Calculated properties

| crystal | space group | system | method | remark | result |
|---|---|---|---|---|---|
| splitting of surface-bound Mo(NH2)Cl into surface-bound Mo(NH)Cl and one hydrogen adatom on the (001) face of beta-Mo2N terminated by molybdenum and nitrogen | - | - | harmonic transition-state theory on rev-vdW-DF2 | this method missed its lab check on barriers | log10 kb (s⁻¹ per site, unit coverages) at 300 °C 1.7 |
| pseudomorphic Zn on bare TiN(100) | - | 1 monolayer | r²SCAN+rVV10 | - | work function Φ 4.28 eV; min. distance, first deposited layer to substrate nitrogen atoms 2.19 Å; net atomic charge from Bader analysis, per first-layer atom 0.03 e; top-layer spin magnetic moment per atom (Hirshfeld, absolute value) 0.00 μ_B |
| clean α-Al2O3(0001) slab | - | C atom (bonded to 3 H and N; C-N 1.47 Å; one of 5 alike) of intact adsorbed ZrCp(NMe2)3, surface concentration Γ = 0.73 nm⁻² | PBEsol ΔSCF on r²SCAN+rVV10 geometries | not checked against measurements; partly dissociated, with a bond stretched by over 18%; at best metastable, as a reacted form is lower | C 1s CLS w.r.t. C coordinated to 3 H and 1 N in the free CpZr(NMe2)3 molecule -0.36 eV |
| free-standing (001) slab of monoclinic (P21/c) Hf0.5Zr0.5O2 with 6 cation layers | - | Hf planes alternating with Zr planes, each surface with 1 excess O bound as peroxo species per 27 Å² cell | r²SCAN+rVV10 | not checked against measurements; the k-mesh can miss a band edge | EEA from the bulk CB edge on the high-vacuum-level side of the film 3.56 eV; χ (bulk CBM, lower-E_vac side) 3.22 eV |
| gas-phase dissociation AlCl(NMe2) → AlCl + NMe2 | - | - | B2GP-PLYP-D3(BJ)//ωB97X-D3(BJ) | not checked against measurements | 0 K bond dissociation energy 1.96 eV |
| F atom elimination from PHF2 upon gas-phase electron capture to leave the PHF⁻ anion | - | - | r²SCAN-D4//ωB97X-D3(BJ) | not checked against measurements | minimum energy thermochemically required for the reaction at 0 K 4.18 eV |
| low-density amorphous structure of InGaZnO4 at 4.75 grams per cubic centimetre | - | In atom (bonded to 6 O; 2.71 Å from the defect) at an O vacancy holding two H (charge +2; as one H on metal and a hydroxyl; the missing O was bonded to 1 In, 1 Ga and 1 Zn; nearest metals Ga at 1.8 Å, In at 2.1 Å, Zn at 2.6 Å, Ga at 3.1 Å and Zn at 3.8 Å) | HSE06 on r²SCAN geometries | such values missed their lab check, which had only other elements; a learned potential made the glass | C_Q (e²qQ/h) of ¹¹⁵In -243 MHz |
| monoclinic HfO2 | P21/c, monoclinic | Na_{Hf} defect, total magnetic moment 1 μB for q = -2 and 0 μB for q = -3 | DFT-HSE06 | one charge is never the lowest (negative U); such barriers missed their lab check, and real ones can be far lower | Eb,n (classical, CC diagram, q = -2 before capture) 0.95 eV |
| short-circuited Mo(110)/wurtzite Al0.67Sc0.33N(0001)/Mo(110) capacitor | - | 8 cation planes thick, ordered alloy with zigzag chains of the rarer cation, bcc Mo strained to fit the film, abrupt single-domain model, with 1 N added for each outermost cation at its top interface, polarized away from the top interface | r²SCAN+rVV10 | the same calculation in HSE06 missed its lab check; an electrode reconstructed | EC − EF at the interface that the polarisation points away from 2.13 eV; electron Schottky barrier height with polarization pointing toward the interface 1.31 eV; hole barrier height for polarization directed away from the interface 1.02 eV; hole Schottky barrier height with polarization pointing toward the interface 1.84 eV |
| reaction in water of the NH2O⁻ anion with the silicon nitride model compound SiF3-NHSiH3 to break the Si–N bond | - | extra explicit waters: 3, etchant: 1 M, mechanism: associative | LC-ωPBE-D3(BJ)/SMD//B3LYP-D4 | this method missed its lab check | Gibbs energy ΔG at 25 °C of the third intermediate (an adduct) referenced to infinitely separated reactants -30.2 kJ mol⁻¹; Gibbs free energy of the fourth intermediate (adduct) relative to the separated reactants at 25 °C -53.0 kJ mol⁻¹; Gibbs free energy of the fifth intermediate (adduct) relative to the separated reactants at 25 °C -83.1 kJ mol⁻¹; product-complex free energy at 25 °C, referenced to the free reactants -84.4 kJ mol⁻¹ |
| reaction NbH2(Cp)* → NbH(Cp)* + H* on Si-terminated NbSi2(10-12) | - | - | RPBE//rev-vdW-DF2 | the surface itself rearranges | energy barrier for the surface reaction from the adsorbed initial state 0.07 eV |
| the gas-phase reaction ZnH(OEt) → Zn(OEt) + H | - | - | a collision-limit estimate on CCSD(T)//PBE0-D3(BJ) | not checked against measurements | log10 of an upper bound on the high-pressure rate constant in s⁻¹ at 200 °C -21.8; log10 of an upper bound on the high-pressure rate constant in s⁻¹ at 300 °C -15.1; log10 of an upper bound on the high-pressure rate constant in s⁻¹ at 400 °C -10.3 |